First-principles data

Crystal & Symmetry & Functional & Result \\
\hline
chalcopyrite CuAlSe2 & I-42d & r²SCAN & lattice thermal conductivity κ$_L$ in the c direction at room temperature from the phonon BTE with the r2SCAN functional 6.04 W/m·K \\
Li$_3$VSe$_4$ & P$\bar{4}$3m & r2SCAN+rVV10 & shear modulus of elasticity 5 GPa; tensile modulus 12 GPa \\
Ag$_2$CdSiTe$_4$ & I$\bar{4}$2m & r2SCAN's bands fitted to HSE06's (with spin-orbit coupling) & HSE06 band gap of the underlying bands, including spin–orbit coupling 0.90 eV \\
Co$_6$Ge$_2$B & Amm2 & r²SCAN & volumetric mass density 8.80 g/cm3; energy relative to competing phases 84 meV/atom; cohesion energy 4.73 eV/atom; total DOS at the Fermi energy 0.58 per eV per atom \\